We ran PET-OMat-S (machine-learned potential) on Ta3Zr2CrN6 (P3m1, no. 156) (remark: without LO-TO splitting) and found that its highest optical phonon frequency at Γ is 612 1/cm.
We ran optB88-vdW on La2BiAlO6 (P-6m2, no. 187) and found that its harmonic mean of the directional hole effective masses is 0.932 mₑ.
When CdHfCl6 (R-3m, no. 166) is calculated with rev-vdW-DF2, the electron band mass is 1.29 mₑ.
When Ni4SiGe3 (Pm) is calculated with DFT-PBE, the DOS within ~0.2 eV of EF is 0.289 states/eV per atom.
We ran LAK on Sr2TiNbSe6 (P4/mmm, no. 123) (remark: doubtful) and found that its DOS within ~0.2 eV of EF is 0.309 states/eV per atom.
We ran DFT-PBEsol on TiWSi4 (F222, no. 22) (+0.8% isotropic strain within the (001) plane) and found that its volume is 13.7 A^3/atom.
When La2SSe2 (P-6m2, no. 187) is calculated with DFT-r2SCAN, the formation enthalpy is -2.09 eV atom⁻¹.
When a 2D slab of Mo3Se4Te2 is calculated with rev-vdW-DF2, the ⟨dNN⟩ is 2.599 angstrom, the thickness excluding van der Waals radii is 17.49 angstrom, the unit-cell edge length a is 3.348 angstrom and the average nearest-neighbor distance at the 6-coordinate Mo site is 2.625 angstrom.